Simulation summary

According to r2SCAN meta-GGA, the (100) surface of half-Heusler CoTiAs (terminated by half a plane of Co, with TiAs beneath) has a surface energy of 2.40 J/m². According to r2SCAN with HSE06 band edges, C on N's site in antiperovskite Ca3BiN (Pm-3m) has a zero phonon line (hole capture at charge -1) of 0.56 eV, a relaxation energy (hole capture at charge -1) of 0.26 eV, a mean phonon energy (hole capture at charge -1) of 37 meV, a lower bound on the Huang Rhys factor (hole capture at charge -1) of 6.9, a classical barrier to nonradiative capture (hole capture at charge -1) of 0.09 eV and an emission peak if radiative (hole capture at charge -1) of 0.31 eV. At the r2SCAN with HSE06 band edges level, a H_i center in orthorhombic AlZn2O2N (Cmc21, orthorhombic) shows a transition level above valence band (+1/0) of 3.26 eV and a transition level below conduction band (+1/0) of 0.05 eV. According to r2SCAN meta-GGA, the (110) surface of cubic strontium platinum germanide (SrPtGe) (P213, cubic) (Sr-terminated, with SrPtGe beneath) has a surface energy of 0.97 J/m². At the r2SCAN meta-GGA level, the (10-11) surface of φ-Al10Mn3 (Mn2Al-terminated, with 3 Al beneath) shows a work function of 4.07 eV. At the r2SCAN meta-GGA level, the (100) surface of pre-perovskite PbTiO3 (I4/m) (ending in Pb (out of PbO) over O, O, O (out of PbO) and PbTi) shows a tensile surface stress averaged over directions of 0.5 N/m. At the r2SCAN+rVV10 level, the (001) surface of orthorhombic SiTe3 (Pnma, orthorhombic) (SiTe3-terminated, with SiTe3 beneath) shows a surface energy of 0.33 J/m². According to r2SCAN+rVV10, a disordered solid solution of Zn0.111Mg0.889Te (F-43m, cubic) has an energy of formation of -0.97 eV per atom. According to r2SCAN with HSE06 band edges, an Al_Mg center in orthorhombic MgSe2O5 (Pbcn, orthorhombic) (in the growth limit that most favours this defect) has a formation energy with Fermi level in mid gap of 1.03 eV. According to HSE06 hybrid DFT, interstitial H in WMoS4 (Cmm2) has a transition level above valence band (+1/0) of 1.02 eV, a transition level below conduction band (+1/0) of 0.51 eV, a transition level above valence band (0/-1) of 1.25 eV and a transition level below conduction band (0/-1) of 0.29 eV. According to r2SCAN+rVV10 with HSE06 band edges, Cl on Se's site in Bi4(P2Se6)3 (P-1) (site 2i at 0.17 0.78 0.3, in the growth that favours it most) has a formation energy with Fermi level in mid gap of 0.48 eV. According to r2SCAN meta-GGA, the (101) surface of tetragonal Cu2AgSbSe4 (I-42m, tetragonal) (Ag-terminated, with Se beneath) has a work function of 4.39 eV. According to HSE06 hybrid DFT, the (101) surface of AgCuIn2S4 (I-4) (ending in Ag over S, from the bulk band edges) has an ionization potential of 5.94 eV. At the r2SCAN meta-GGA level, the (001) surface of monoclinic ZnCu2SiSe3S (Cm, monoclinic) (terminated by half a plane of Cu, with 2 Se beneath, from the bulk band edges) shows an ionization potential of 4.58 eV. According to r2SCAN meta-GGA, the (100) surface of tetragonal barium strontium niobium oxide (BaSrNb4O12) (P4/mmm, tetragonal) (terminated by half a plane of O, with SrNb2O2 beneath, from the bulk band edges) has an ionization potential of 7.35 eV. At the r2SCAN with HSE06 band edges level, a Se_i center in tetragonal Zn2SeS (P-4m2, tetragonal) shows a transition level above valence band (+2/+1) of 0.18 eV, a transition level below conduction band (+2/+1) of 2.57 eV, a transition level above valence band (+1/0) of 0.63 eV and a transition level below conduction band (+1/0) of 2.13 eV.